{"formula": "amorphous InGaZnO4 of low density (4.75 g/cm³)", "case": "In atom (neighbours O at 1.98, 2.03, 2.09 and 2.12 Å; nearest metal In at 3.22 Å; 5.45 Å from the defect) at an O vacancy (charge +1; the missing O was bonded to 2 In and 1 Zn; nearest metals In at 2.1 Å, Zn at 2.4 Å, Zn at 2.8 Å, Zn at 3.7 Å and Ga at 4.0 Å)", "xc": "r²SCAN", "remark": "not checked against measurements; a learned potential made the glass; this method's Ga and In couplings were 30 to 70% too small in two measured radicals; the isotropic part lacks core polarization; this form is never the stable one in HSE06", "¹¹⁵In Fermi contact hyperfine coupling [MHz]": 17.5, "¹¹⁵In A-tensor principal value (smallest by absolute value) [MHz]": 15.0, "¹¹⁵In HFCC (intermediate-magnitude principal component) [MHz]": 16.0, "largest-magnitude eigenvalue of the In-115 hyperfine matrix [MHz]": 21.7}